Simulation summary

At the the RPA on formation and cohesion (on PBEsol's orbitals) level, Pd6Sn2B [Fm-3m] shows a cohesive energy E_coh from ACFDT-RPA of 4.14 eV per atom. According to the RPA on formation and cohesion (on PBEsol's orbitals), B2 LiPd has a cohesive energy E_coh from ACFDT-RPA of 2.89 eV per atom and a formation energy in the random phase approximation of -0.39 eV per atom.